Computed values

Compound & Space group & Case & Functional & Remark & Result \\
\hline
Al6AgBa & No. 123 & - & PBEsol+D3(BJ) & doubtful: it includes the strain energy of another functional's geometry & enthalpy of formation -0.1 eV per atom \\
Ga6N2P3As & No. 156 & (0001) in-plane biaxial strain of +1% & r2SCAN-L & - & average volume per atom 18 Å³ per atom \\
ordered Nb0.125Ta0.875 & No. 123 & - & PET-OMat-S (machine-learned potential) & - & single-crystal elastic constant C44 30.79 GPa; VRH Poisson's ratio 0.420; polycrystalline longitudinal sound velocity 3.826 km s⁻¹; vt (polycrystal) 1.417 km s⁻¹; θD^el 181.8 K \\
PbRhMnTi & No. 216 & - & PET-OMat-S (machine-learned potential) & - & average volume per atom 16 Å³ per atom \\